r2SCAN+rVV10 run on monoclinic AsO4Sb (P2_1/m), antimony-121 Mössbauer spectra finished: Sb Mössbauer shift δ (w.r.t. InSb) = -6.24 mm/s, Sb Mössbauer quadrupole coupling constant e²qQ = 15.25 mm/s, electric field gradient (EFG) Vzz at antimony nuclei = -34.8 ×10²¹ V/m², EFG asymmetry (Sb) = 0.01
r2SCAN run on Cd2Sb2O7 (Fd-3m), 121Sb Mössbauer spectrum finished: Sb Mössbauer shift δ (w.r.t. InSb) = 8.87 mm/s, Sb Mössbauer quadrupole coupling constant e²qQ = 0.54 mm/s, electric field gradient (EFG) Vzz at antimony nuclei = -1.23 ×10²¹ V/m², EFG asymmetry (Sb) = 0.00
r2SCAN run on orthorhombic KO8SbV2 (Pnma), antimony-121 Mössbauer spectra finished: Sb Mössbauer shift δ (w.r.t. InSb) = 9.00 mm/s, Sb Mössbauer quadrupole coupling constant e²qQ = -0.39 mm/s, electric field gradient (EFG) Vzz at antimony nuclei = 0.89 ×10²¹ V/m², EFG asymmetry (Sb) = 0.08
r2SCAN+rVV10 run on tetragonal Ag2AsBaSb (P4/nmm), antimony-121 Mössbauer spectra finished: Sb Mössbauer shift δ (w.r.t. InSb) = 0.85 mm/s, Sb Mössbauer quadrupole coupling constant e²qQ = -1.67 mm/s, electric field gradient (EFG) Vzz at antimony nuclei = 3.81 ×10²¹ V/m², EFG asymmetry (Sb) = 0.00
r2SCAN run on NbRuSb half-Heusler, antimony-121 Mössbauer spectra finished: Sb Mössbauer shift δ (w.r.t. InSb) = 2.83 mm/s, Sb Mössbauer quadrupole coupling constant e²qQ = 0.00 mm/s
r2SCAN run on orthorhombic CoLaSb (Cmcm), antimony-121 Mössbauer spectra finished: Sb Mössbauer shift δ (w.r.t. InSb) = 2.10 mm/s, Sb Mössbauer quadrupole coupling constant e²qQ = -0.50 mm/s, electric field gradient (EFG) Vzz at antimony nuclei = 1.14 ×10²¹ V/m², EFG asymmetry (Sb) = 0.70
r2SCAN run on tetragonal Pd3Sb (I4/mmm), antimony-121 Mössbauer spectra finished: Sb Mössbauer shift δ (w.r.t. InSb) = 0.62 mm/s, Sb Mössbauer quadrupole coupling constant e²qQ = 1.07 mm/s, electric field gradient (EFG) Vzz at antimony nuclei = -2.45 ×10²¹ V/m², EFG asymmetry (Sb) = 0.00
r2SCAN run on monoclinic Co3O16P4Sb (Pm), antimony-121 Mössbauer spectra finished: Sb Mössbauer shift δ (w.r.t. InSb) = 7.88 mm/s, Sb Mössbauer quadrupole coupling constant e²qQ = -5.21 mm/s, electric field gradient (EFG) Vzz at antimony nuclei = 11.9 ×10²¹ V/m², EFG asymmetry (Sb) = 0.64